Ta4VN5 (space group #187), neutral oxygen interstitial, 40-atom cell
functional: r²SCAN
largest shift of a host atom: 0.638 Å

Bi4STe5 (space group P1), Sb substituting for Te (site 5 of 5), 1 in 15
functional: r²SCAN+D3(BJ)
lattice constant a: 4.329 Å
lattice constant b: 7.472 Å
lattice constant c: 10.54 Å
mean distance from the doped site to its 3 nearest neighbours: 3.042 Å
change in volume per atom: -1.695 %

NaGeSb (space group P63mc), (10-10) surface, 10.4 Å film
functional: DFT-LDA
calculated band gap: 0.00 eV

CsCuAs (space group #12), neutral arsenic vacancy defect, 36-atom cell, from the pure elements
functional: HSE
remark: doubtful: it includes the strain energy of another functional's geometry
defect formation energy: 1.13 eV

Ba2OsInO6 (space group #225), neutral antisite barium on the indium sublattice, 40-atom cell, from the pure elements
functional: GAM
remark: not the ground state; doubtful: it includes the strain energy of another functional's geometry
defect formation energy: 1.27 eV

Y2Se3 (space group R-3c), (0001) surface, 9.6 Å film
functional: TASK
ionization potential: 7.20 eV

CrRu5 (space group #8), neutral ruthenium vacancy defect (site 2 of 5), 36-atom cell, Cr-rich
functional: SCAN+rVV10
remark: doubtful: it includes the strain energy of another functional's geometry
defect formation energy: 3.00 eV

HfZrCr4 (space group #216)
functional: r²SCAN
lattice constant a: 7.081 Å